Calculated properties

Zn4SeS3 (No. 160) by r2SCAN meta-GGA → enthalpy of formation -0.94 eV atom⁻¹
TiGe2O6 (No. 15) by r2SCAN+rVV10 → enthalpy of formation -2.31 eV atom⁻¹
SrSm2Se4 (I-42d), (211) surface by r2SCAN+rVV10 → E_surf 0.83 J/m2
Sc3Al5O12 (Ia-3d) by DD-RSH-CAM → calculated electronic band gap 7.70 eV
Ta4ReAs4 (110) surface (No. 87) by r2SCAN meta-GGA → E_vac − EF 3.68 eV
Ti4C3N (No. 221), Be_i by r2SCAN meta-GGA → interstitial beryllium binding energy -2.82 eV, volume change on inserting one Be atom 8.3 Å³, M_tot(host cell + one Be atom) − M_tot(host cell) 0.00 μ_B
Sn2WO5 (No. 14) by r2SCAN+rVV10 → depth of the electron polaron state below the conduction band minimum 1.02 eV, electron self-trapping energy 0.32 eV
CaGa5 (P6/mmm), (21-31) surface by r2SCAN+rVV10 → E_vac − EF 4.02 eV
Ga4GeSb2Te (I-42m) by r2SCAN meta-GGA → average volume per atom 27.7 A^3/atom
PtGeTe (No. 198) by r2SCAN+rVV10 → net spin moment 0.00 Bohr magnetons per atom
RbPdCd3 (No. 166) by r2SCAN+rVV10 → elastic shear modulus 14 GPa, Young's modulus E 38 GPa
SrZnB2O5 (001) surface (No. 5) by r2SCAN meta-GGA → E_surf 0.67 J/m2
Pd4Al3Ge (No. 146) by r2SCAN meta-GGA → enthalpy of formation -0.78 eV atom⁻¹
BiInSeS2 (No. 62) by r2SCAN meta-GGA → elastic shear modulus 16 GPa, Young's modulus E 40 GPa
ScRuH3 (No. 221) by r2SCAN+rVV10 → K0 158 GPa
Y3Bi2Se (No. 164) by r2SCAN+rVV10 → crystal elongation from the Wulff construction 1, equilibrium morphology flatness 1, fractional area of the dominant set of symmetry-equivalent faces on the Wulff polyhedron 97 %, mean specific surface energy of the Wulff polyhedron 0.664 J/m2, formation energy ΔEf for a 5 nm crystallite -1.248 eV atom⁻¹, Wadell sphericity of the Wulff polyhedron 0.81
potassium phosphide (No. 194) by HSE06+D3 → calculated electronic band gap 0.99 eV
CdGa2Se2S2 (No. 5) by HSE06 hybrid DFT → calculated electronic band gap 2.74 eV; vs experimental value: CdGa2Se2S2 (phase not stated): band gap 2.67 eV (300 K, direct, absorption)
Co3In2O8 (No. 12), compare: mixture by DFT (PBEsol) → PBEsol equilibrium volume 10.36 A^3/atom, formation energy calculated with the PBEsol functional -1.294 eV atom⁻¹, maximum local magnetic moment (PBEsol) 0.33 μ_B
cubic nickel(II) oxide by r2SCAN+U, without spin-orbit coupling, averaged at 300 K, over all directions → average hole effective mass 1.10 m_0; vs experimental value: hole mass 6 m_e (rocksalt)
Sc3Se4 (No. 139) by r2SCAN meta-GGA → crystal elongation from the Wulff construction 1.42, equilibrium morphology flatness 1, fractional area of the dominant set of symmetry-equivalent faces on the Wulff polyhedron 71 %, mean specific surface energy of the Wulff polyhedron 0.475 J/m2, formation energy ΔEf for a 5 nm crystallite -1.811 eV atom⁻¹, Wadell sphericity of the Wulff polyhedron 0.80
fcc rhodium metal (111) surface by r2SCAN meta-GGA → E_surf 2.27 J/m2
Ta6C5 (No. 12) by r2SCAN meta-GGA → enthalpy of formation -0.66 eV atom⁻¹
TiCrC2 (R-3m) by r2SCAN meta-GGA → D_calc 5.45 g/cc, formation energy ΔEcp relative to the most competing phases 67 meV/atom, cohesive energy 6.27 eV atom⁻¹, DOS at EF 0.49 per eV per atom
NbSe7F48 (No. 148) by r2SCAN meta-GGA (remark: the magnetic order is undecided) → maximum on-site magnetic moment 0.16 μ_B, volume magnetization μ0M 0.01 T, energy by which FM order is favored over the best competing order 0.0 meV per magnetic atom
Ag16In7B8AsS32 (No. 82) by HSE06 hybrid DFT → calculated electronic band gap 1.73 eV
RbSnBr3 (Pnma) by rev-vdW-DF2 → average volume per atom 34.3 A^3/atom
BaPr2PdO5 (P4/mbm), (101) surface by r2SCAN meta-GGA (remark: 4f levels left out) → valence band maximum below the vacuum level 4.02 eV
NaCu2NbS4 (No. 40) by r2SCAN+rVV10 → D_calc 3.42 g/cc, formation energy ΔEcp relative to the most competing phases 35 meV/atom, cohesive energy 4.41 eV atom⁻¹
LiAc2TaO6 (P21/c) by r2SCAN meta-GGA → enthalpy of formation -3.40 eV atom⁻¹
Tb4PtGa12 (No. 229) by r2SCAN meta-GGA → elastic shear modulus 62 GPa, Young's modulus E 152 GPa
YSc4Zr (100) surface (No. 38) by r2SCAN meta-GGA → E_surf 1.26 J/m2